First-principles data

formula & space group & case & method & result \\
\hline
Ti$_4$Al$_3$ & #191 & +2% [11-20] uniaxial strain, lateral dimensions fixed & DFT-r2SCAN & calculated band gap E$_g$ 0.00 eV \\
Ag$_3$ScGa$_2$Se$_6$ & #82 & - & DFT-HSE06 & calculated smallest direct gap 2.076 eV \\
In$_4$S$_3$Se$_2$Te & #8 & - & rev-vdW-DF2 & average volume per atom 25.5 Å^3/atom \\
CuAlSiTe4 & I-4 & -1% biaxial strain in the (001) plane & M06-HF & calculated smallest direct gap 6.906 eV \\